DFT results

optB88-vdW//rev-vdW-DF2 gives the reaction Mo(CO)* → Mo* + CO* on Mo(110) (remark: this method puts whole depositions too far uphill) a reaction energy E_rxn, non-interacting separate adsorbates of 0.16 eV.
RPBE on r2SCAN geometries gives the recoil ejection of F from the surface of (111) face of silicon with F at a coverage of 0.9 nm⁻² substituting for H in an original termination of one H per outermost atom (kick along the outward normal to the F atom, which has 1 F-Si bond to the surface and is outermost, 1.15 nm² cell at 0 K) (remark: the same calculation in r2SCAN missed its lab check on differences between elements' cohesive energies) a single-point removal energy of neutral F with no geometry optimization of 5.60 eV.
hybrid DFT (HSE06) predicts that the N_O defect in a-In-Ga-Zn-O with a cation ratio of In:Ga:Zn = 1:1:2 (at an O site originally bonded to Ga at 1.84 Å, Ga at 1.88 Å, Zn at 1.97 Å) (remark: a learned potential made the glass; not checked against measurements, and a related check on crystals missed; the RPA puts such levels lower in energy; one site in one model; includes a lasting rearrangement of the glass) has a transition level ε(1+/1-) measured down from the CBM of 0.48 eV.
hybrid DFT (HSE06) predicts that interstitial W in 4H-SiC (space group P63mc) has a distance between W and its nearest neighbor C in the +4 charge state of 1.86 Å, a distance between W and its nearest neighbor C in the +3 charge state of 1.98 Å, a distance between W and its nearest neighbor C in the +2 charge state of 2.08 Å, a distance between W and its nearest neighbor C in the +1 charge state of 2.19 Å and a distance between W and its nearest neighbor C in the 0 charge state of 2.20 Å.
r2SCAN+rVV10 gives the reaction Ga-O + H2 → Ga-H + H-O of one molecule with one Ga-O bond in amorphous-phase InGaZnO4 (mean over 3 typical bonds) (remark: barely checked against measurements; a learned potential made the glass; probably about 0.2 eV too low, to judge by coupled cluster on molecules; the search is unsure in glasses with a metal; reducing the cations instead may be far more favourable; at some sites the attacked bond doesn't fully break) a saddle-point energy (isolated molecule + pristine glass taken as zero) of 2.10 eV.
rev-vdW-DF2 on r2SCAN+rVV10 geometries gives one Ar atom in organosilica glass (SiCOH) with equimolar CH3 and Si (model composition Si22C22O33H66) (remark: not checked against measurements; the glass is a bond-switching model; in some cells the top is approximate, as no saddle converged, or the gas only turns or shifts at the saddle, or one of the path's saddles is unconfirmed, so the barrier may be too low) an overall permeation barrier along the optimal minimum-energy path (MEP) through the glass, referenced to the isolated gas species (5-cell median) of 0.34 eV and a median percolation barrier for diffusion through 5 glass cells, each measured from its deepest site of 0.52 eV.
r2SCAN+rVV10 predicts that a freestanding (111)-oriented cubic fluorite CeO2 (Fm-3m) film 5 cation layers thick (with 1 × (O replaced by 2 F) on each face per 51 Å² cell) (remark: not checked against measurements) has a mean cation–O bond length for 4-coordinate O at the surface of 2.35 Å and an average Bader charge of 4-fold coordinated surface O of -1.19 e.
DFT (r2SCAN) gives N at the (11-22)[1-100] symmetric tilt grain boundary in hcp Ru (most stable site, one solute atom per 0.95 nm²) a shortest N–Ru interatomic distance involving the solute of 1.90 Å, a Q_Bader(N solute) of -1.07 e and a Voronoi volume VV of solute N of 9.3 Å^3.
r2SCAN+rVV10 gives vacancy-compensated Ba-doped ZrO2 (monoclinic, P21/c) with 6.25% Ba on cation sites and 3.12% vacancies on O sites (clamped to the polar phase's (001) plane at -2% biaxial strain, in its own lowest orientation, one quasi-random Zr30Ba2O62 cell) (remark: not checked against measurements) a shortest cell edge in the pseudocubic setting of 4.955 Å, a second-longest pseudocubic lattice parameter of 5.209 Å and a longest cell edge in the pseudocubic setting of 5.373 Å.
hybrid DFT (HSE06) predicts that rhodium incorporated on the hafnium sublattice in m-hafnia (with the pure elements as reservoirs) (remark: a hybrid suits this metal reservoir poorly; not checked against measurements) has a charge-state -2 formation energy (EF at the VB maximum) of 15.96 eV and a charge-state -3 formation energy (EF at the VB maximum) of 20.27 eV.
hybrid DFT (HSE06) gives nitrogen incorporated on the oxygen sublattice in ferroelectric orthorhombic zirconium dioxide (on the 4a site with 3 Zr + 1 O neighbours at a mean 2.23 Å, with the pure elements as reservoirs) (remark: not checked against measurements) a defect formation energy at mid-gap of 4.76 eV, a stable charge state q at midgap EF of -1 e, a charge-state +4 formation energy (EF at the VB maximum) of -1.36 eV, a charge-state +3 formation energy (EF at the VB maximum) of -0.24 eV, a charge-state +2 formation energy (EF at the VB maximum) of 1.52 eV and a charge-state +1 formation energy (EF at the VB maximum) of 3.33 eV.
DFT (r2SCAN) gives substitutional N on the O site in amorphous In-Zn-O (In:Zn = 1:2) (at an O site originally bonded to Zn at 1.88 Å, In at 2.03 Å, In at 2.05 Å) (remark: a learned potential made the glass; not checked against measurements, and a related check on crystals missed; the RPA puts such levels lower in energy; one site in one model) a transition level ε(1+/1-) measured down from the CBM of 0.60 eV.